Simulation summary

GaSbS3 in Pnma
functional: r2SCAN+rVV10
rate of change of the band gap with pressure: -56.3 meV/GPa
theoretical band gap volume deformation potential: 1.25 eV
theoretical dE_g^dir/d ln V: 1.83 eV
bulk modulus: 22.2 GPa